Compound & System & Functional & Remark & Result \\
\hline
P42/mnm IrO2(110) on Pnnm PtO2(110) & - & r²SCAN+rVV10 with HSE06 band edges & this method failed a lab check: a barrier's change between two metals on one substrate & E$_{c}$ − E$_{F}$ at the interface 0.68 eV; E$_{F}$ − E$_{v}$ at the interface 1.44 eV \\
GaN(0001) with a LaGa$_{2}$ overlayer & - & r²SCAN with HSE06 band edges & this method failed its lab check & E$_{c}$ − E$_{F}$ at the interface 0.31 eV; E$_{F}$ − E$_{v}$ at the interface 2.84 eV \\
GaN(0001) with a MoIr overlayer & - & r²SCAN with HSE06 band edges & this method failed its lab check & E$_{c}$ − E$_{F}$ at the interface 1.60 eV; E$_{F}$ − E$_{v}$ at the interface 1.55 eV \\
P6$_{4}$22 TaSi$_{2}$(0001)/P2$_{1}$2$_{1}$2$_{1}$ BaGeO$_{3}$(001) interface & - & r²SCAN+rVV10 with HSE06 band edges & this method failed a lab check: a barrier's change between two metals on one substrate & E$_{c}$ − E$_{F}$ at the interface 0.22 eV; E$_{F}$ − E$_{v}$ at the interface 5.29 eV \\
C2/m Sr$_{2}$Ru$_{3}$O$_{10}$(110)/Fm-3m NaI(100) interface & - & r²SCAN+rVV10 with HSE06 band edges & this method failed a lab check: a barrier's change between two metals on one substrate & E$_{c}$ − E$_{F}$ at the interface 3.75 eV; E$_{F}$ − E$_{v}$ at the interface 0.72 eV \\
Fm-3m Cu(111)/P6$_{3}$/m Sr$_{3}$GaN$_{3}$(0001) interface & - & r²SCAN+rVV10 with HSE06 band edges & this method failed a lab check: a barrier's change between two metals on one substrate & E$_{c}$ − E$_{F}$ at the interface -0.25 eV; E$_{F}$ − E$_{v}$ at the interface 1.67 eV \\
Pbcn Mo$_{2}$C(101)/P-31m InSiTe$_{3}$(0001) interface & - & r²SCAN+rVV10 with HSE06 band edges & this method failed a lab check: a barrier's change between two metals on one substrate & E$_{c}$ − E$_{F}$ at the interface 0.07 eV; E$_{F}$ − E$_{v}$ at the interface 0.80 eV \\
Cu(111) contact to 1L-HfSe$_{2}$ & - & r²SCAN+rVV10 with HSE06 band edges & this method failed a lab check: a barrier's change between two contacts, against spectra & E$_{c}$ − E$_{F}$ at the interface 0.171 eV; E$_{F}$ − E$_{v}$ at the interface 0.965 eV \\
Ta(110) on Nb2O5(100) (B-type pentoxide structure) & - & r²SCAN+rVV10 with HSE06 band edges & - & E$_{c}$ − E$_{F}$ at the interface 0.14 eV \\
P6$_{3}$/mmc Os(10-10)/I4$_{1}$/a CaWO$_{4}$(101) interface & - & r²SCAN+rVV10 with HSE06 band edges & this method failed a lab check: a barrier's change between two metals on one substrate & E$_{c}$ − E$_{F}$ at the interface 1.88 eV; E$_{F}$ − E$_{v}$ at the interface 3.70 eV \\
monolayer phosphorene on Tl(0001) & - & r²SCAN+rVV10 with HSE06 band edges & this method failed a lab check: a barrier's change between two contacts, against spectra & E$_{c}$ − E$_{F}$ at the interface 0.29 eV; E$_{F}$ − E$_{v}$ at the interface 1.227 eV \\
H-terminated diamond(111) with a Ti$_{3}$Cu$_{4}$ overlayer & - & r²SCAN with HSE06 band edges & this method failed its lab check & E$_{c}$ − E$_{F}$ at the interface 4.45 eV; E$_{F}$ − E$_{v}$ at the interface 0.85 eV \\
Rh(111) on C(001) (diamond structure) & - & r²SCAN+rVV10 with HSE06 band edges & - & E$_{c}$ − E$_{F}$ at the interface 4.41 eV \\
P42/mnm MoO2(101) on Pnnm RuP2(010) & - & r²SCAN+rVV10 with HSE06 band edges & this method failed a lab check: a barrier's change between two metals on one substrate & E$_{c}$ − E$_{F}$ at the interface -0.07 eV; E$_{F}$ − E$_{v}$ at the interface 1.12 eV \\
I4/mcm TiSb$_{2}$(110)/Fm-3m GeTe(100) interface & - & r²SCAN+rVV10 with HSE06 band edges & this method failed a lab check: a barrier's change between two metals on one substrate & E$_{c}$ − E$_{F}$ at the interface 0.47 eV; E$_{F}$ − E$_{v}$ at the interface -0.18 eV \\
P6$_{3}$/mmc NbSe$_{2}$(0001)/P3$_{2}$21 SiO$_{2}$(10-10) interface & - & r²SCAN+rVV10 with HSE06 band edges & this method failed a lab check: a barrier's change between two metals on one substrate & E$_{c}$ − E$_{F}$ at the interface 3.24 eV; E$_{F}$ − E$_{v}$ at the interface 4.62 eV \\
Ir(001)/TiO$_{2}$(110) (brookite structure) interface & - & r²SCAN+rVV10 with HSE06 band edges & - & E$_{c}$ − E$_{F}$ at the interface 0.65 eV \\
4H-SiC(000-1) with a ScCu overlayer & - & r²SCAN with HSE06 band edges & this method failed its lab check & E$_{c}$ − E$_{F}$ at the interface 1.59 eV; E$_{F}$ − E$_{v}$ at the interface 1.54 eV \\
diamond(110) with an ErSi overlayer & - & r²SCAN with HSE06 band edges & this method failed its lab check; 4f levels left out & E$_{c}$ − E$_{F}$ at the interface 4.10 eV; E$_{F}$ − E$_{v}$ at the interface 1.20 eV \\
P6$_{3}$/mmc Hf$_{2}$S(0001)/I-42m Cu$_{2}$CdGeSe$_{4}$(001) interface & - & r²SCAN+rVV10 with HSE06 band edges & this method failed a lab check: a barrier's change between two metals on one substrate & E$_{c}$ − E$_{F}$ at the interface -0.03 eV; E$_{F}$ − E$_{v}$ at the interface 0.86 eV \\
I4/mmm NbPd$_{3}$(101)/P-3m1 HfS$_{2}$(0001) interface & - & r²SCAN+rVV10 with HSE06 band edges & this method failed a lab check: a barrier's change between two metals on one substrate & E$_{c}$ − E$_{F}$ at the interface 0.30 eV; E$_{F}$ − E$_{v}$ at the interface 1.54 eV \\
H as an interstitial at the interface of Er3Si5(0001) on Si(111) & 1.3×10¹⁴ per cm² & r2SCAN meta-GGA & an idealized interface; this method failed its lab check & electron barrier height 0.09 eV; barrier height for hole injection from the contact 0.69 eV \\
P6$_{3}$/mmc V$_{2}$AlC(0001)/Pnma GeSe(100) interface & - & r²SCAN+rVV10 with HSE06 band edges & this method failed a lab check: a barrier's change between two metals on one substrate & E$_{c}$ − E$_{F}$ at the interface 0.06 eV; E$_{F}$ − E$_{v}$ at the interface 1.27 eV \\
Nb(110)/Si-terminated La$_{2}$SiO$_{5}$(010) (X1 oxyorthosilicate structure) interface & - & r²SCAN+rVV10 with HSE06 band edges & - & E$_{c}$ − E$_{F}$ at the interface 1.57 eV \\